r2SCAN on r2SCAN+rVV10 geometries gives a surface Co atom (bonded to 9 Co, and to 2 Si of the adsorbate; 0.1 Å above the adsorbate-free surface's top heavy atom) beside reacted Si2H6 (split into H4Si2 (on Co) and 2 × H (on Co)) on pristine cobalt (0001) substrate (surface coverage 1.19 nm⁻²) (remark: other products may be lower) an atoms-in-molecules (AIM) charge on Co in the ground state of -0.15 e, a Bader charge on Co in the core-hole state, including the charge of the hole of -0.19 e, a ground-state spin moment localized on Co of 1.54 μB and a local spin magnetic moment on Co in the core-hole state of 0.34 μB. r2SCAN on r2SCAN+rVV10 geometries predicts that a surface Co atom (bonded to 6 Si, and to N of the adsorbate; 0.5 Å below the adsorbate-free surface's top heavy atom; one of 2 alike) beside reacted NF3 (split into N (on Co and Si) and 3 × F (on Si)) on clean Si-Co-Si trilayer-terminated CoSi2(111) (surface coverage 0.91 nm⁻²) (remark: other products may be lower) has an atoms-in-molecules (AIM) charge on Co in the ground state of -0.63 e and a Bader charge on Co in the core-hole state, including the charge of the hole of -0.41 e. r2SCAN gives Co diffusion via vacancies in cubic nickel monoaluminide (space group Pm-3m, No. 221) (substituting for Al, as a complex with a vacant Al site) a q_Bader(Co) at the transition state of -1.68 e, a Co magnetic moment at the saddle point of 1.22 μB, a saddle-point relaxation volume of -2.8 Å3, a d_min(Co-Al) at the TS of 2.31 Å and a d_min(Co-Ni) at the TS of 2.37 Å. r2SCAN predicts that Co on Cu's site at the intrinsic stacking fault on (111) in Cu (space group Fm-3m) has a QTAIM charge of Co in the site adjacent to the fault plane of 0.19 e, a d_min(Co–X) at the site nearest the fault plane, X = any neighboring atom of 2.518 Å, a Q_Bader(Co), far from the fault of 0.19 e, a distance between Co and its closest neighboring atom, far from the fault of 2.53 Å and a relaxation volume at a bulk-like site far from the fault plane of 0.5 Å3. r2SCAN predicts that the point defect Co(Al) in hexagonal Ti2AlN (space group P63/mmc, No. 194) has a net Bader charge of cobalt of -1.22 e, a magnetic moment on the Co atom of 1.74 μB, a relaxation volume ΔV_rel of -2.1 Å3, a shortest Co-Ti interatomic distance of 2.79 Å and a shortest Co-Al interatomic distance of 2.86 Å. r2SCAN predicts that Co on Ru's site at the coherent twin boundary on (111) in Ru (space group Fm-3m) has a QTAIM charge of Co in the site adjacent to the fault plane of 0.20 e, a d_min(Co–X) at the site nearest the fault plane, X = any neighboring atom of 2.641 Å, a Q_Bader(Co), far from the fault of 0.21 e, a distance between Co and its closest neighboring atom, far from the fault of 2.671 Å and a relaxation volume at a bulk-like site far from the fault plane of -2.1 Å3.